DFT results

Sr₄PSbCl₂ (No. 10) by hybrid DFT (HSE06) -> mean distance from Cl to its 6 nearest neighbours 3.310 Å
sodium gold chloride Na₅AuCl₄ (No. 12) by hybrid DFT (HSE06) -> mean distance from Cl to its 6 nearest neighbours 2.845 Å